Simulation summary

crystal & system & functional & shortest P-Ag bond length between adsorbate and surface [Å] \\
\hline
PH3 adsorbed on the clean Ag(111) surface & coverage 0.87 × 10¹⁴ cm⁻², molecular state & vdW-DF2 & 2.77 \\